DFT results

| compound | space group | functional | remark | net spin moment [μB/atom] |
|---|---|---|---|---|
| Tb₆In₂C | Fm3̄m, No. 225 | r2SCAN | 4f moments left out | 0.00 |
| Be₂GeSiP₄ | I4̄, No. 82 | r2SCAN | - | 0.00 |
| Ca₃Ga₂Ge₄O₁₄ | C2, No. 5 | HSE06 | - | 0.00 |
| Ti₃AuN | Cmcm, No. 63 | r2SCAN | - | 0.00 |